A Ti atom (bonded to 4 Br, and to 2 O of the surface) of intact adsorbed TiBr4 on amorphous Al2O3 with 7.2 OH per nm² (coverage 0.90 per nm²) was studied in HSE06 ΔSCF on r2SCAN+rVV10 geometries (remark: its lab check passed, but had no case like this; one small patch, and a learned potential made the glass; the surface is metastable, as it has a lower form; partly dissociated, with a bond stretched by over 18%; its calibration, in a metal, may not carry over; a bond of the surface opens; less sure, as electrons probably drifted into a level that the hole pulls down; less sure for a transition metal in a compound), where its E<sub>B</sub>(Ti 2p3/2) (adsorbate-free surface E<sub>vac</sub> = 0, calibrated to one experimental line) equals 462.73 eV.
Within RPBE//rev-vdW-DF2, an adlayer of MoCp on Mo/Si-terminated tetragonal MoSi2(110) (1.61 nm² cell) (remark: not checked against measurements; lies above a mixture of thinner and denser layers in rev-vdW-DF2) is found to have an average formation energy per adsorbate at a coverage of 1.2 nm⁻², relative to bulk Mo and gas-phase CH<sub>4</sub> and H<sub>2</sub> of 6.19 eV and an average formation energy per adsorbate at a coverage of 3.1 nm⁻², relative to bulk Mo and gas-phase CH<sub>4</sub> and H<sub>2</sub> of 6.53 eV.
N on O's site in amorphous InGaZnO4 (at an O site originally bonded to Ga at 1.93 Å, Zn at 1.95 Å, Ga at 1.97 Å) was studied in DFT-HSE06 (remark: a learned potential made the glass; not checked against measurements, and a related check on crystals missed; a single hole may be bound too weakly; one site in one model), where its E<sub>CBM</sub> - E(0/−) equals 0.32 eV and its E(0/−) - E<sub>VBM</sub> equals 2.33 eV.
Within DFT-HSE06, nitrogen incorporated in place of oxygen in an amorphous oxide of In, Ga and Zn in the atomic ratio 1:1:2 (at an O site originally bonded to Zn at 1.97 Å, In at 2.12 Å, In at 2.17 Å, In at 2.30 Å, Fermi level at the conduction band minimum, against ½N2 and ½O2) (remark: a learned potential made the glass; not checked against measurements, and a related check on crystals missed; a single hole may be bound too weakly; one site in one model) is found to have a charged-state formation energy (q = 0) of 4.79 eV.
Within ωB97M-V//r2SCAN+rVV10, SiHCl<sub>3</sub> on dehydrated amorphous SiO<sub>2</sub> with strained, exposed Si and 1.4 free OH/nm² (coverage 0.69 per nm², reacted: split into SiCl3 (on O) and H (on Si), 1 Si-H bond opened) (remark: the same calculation in r2SCAN+rVV10 missed its lab check; one small patch, and a learned potential made the glass; the surface is metastable, as it has a lower form; other products may be lower) is found to have a reactive chemisorption energy, gas-phase reference (negative = exothermic) of -1.84 eV.
The reaction H2 → H* + H* (dissociative adsorption) on bare W(110) (1.13 nm² cell) was studied in RPBE//r2SCAN+rVV10 (remark: r2SCAN+rVV10 missed its lab check on barriers), where its activation barrier relative to the adsorbed state equals 0.05 eV, its transition state energy with respect to the isolated reactants equals -0.17 eV and its backward reaction barrier equals 1.05 eV.
Trimethylaluminium adsorbed on a full inhibitor layer of butanethiol (bound by BuSH → C4H9S* + ½ H2; 5.7 per nm²), less one molecule per cell, on Ru (0001), bare (1.57 nm² cell) was studied in r2SCAN+rVV10, where its shortest H···H distance between the molecule and an inhibitor equals 2.19 Å, its precursor Al height relative to the top of the undisturbed layer (highest heavy atom) equals 1.2 Å and its net Bader charge of the adsorbed molecule equals 0.01 e.
the gas-phase dissociative electron attachment e⁻ + i-C3F7I → CF3CICF3 + F⁻ (parent molecule: heptafluoro-2-iodopropane) was studied in r2SCAN-D4//ωB97X-D3(BJ) (remark: not checked against measurements), where its 0 K thermochemical limit for the reaction equals 0.98 eV.